PBE predicts that Mg<sub>2</sub>CdZnO<sub>4</sub>(010) [Cm] (8.4 Å film) has a conduction band minimum below the vacuum level of 4.02 eV.
PW91 predicts that ZrPtSi(001) [Pnma] (15.2 Å film) has a conduction band minimum below the vacuum level of 3.54 eV.
HSE06@PBE predicts that Bi<sub>2</sub>O<sub>2</sub>Se(101) [I4/mmm] (3.7 Å film) has a conduction band minimum below the vacuum level of 3.30 eV.
PBE+D3(BJ) gives a sheet of 4H-SnS<sub>2</sub> (3 layers) a conduction band minimum below the vacuum level of 5.31 eV. Experimentally, SnS2 (P-3m1) has an electron affinity of 4.2 eV.
HSE06@PBE predicts that LiAgCl<sub>2</sub>(110) [P4/mmm] (5.3 Å film) has a conduction band minimum below the vacuum level of 3.29 eV.
PBE+D3(BJ) predicts that a sheet of HfSSe [P3m1] (1 layer) has a conduction band minimum below the vacuum level of 4.97 eV.
PW91 predicts that Li<sub>2</sub>HOI(001) [Pnma] (6.5 Å film) has a conduction band minimum below the vacuum level of 2.07 eV.
HSE06 predicts that ZnGeN<sub>2</sub>(11-20) [R3m] (9.7 Å film) has a conduction band minimum below the vacuum level of 4.87 eV.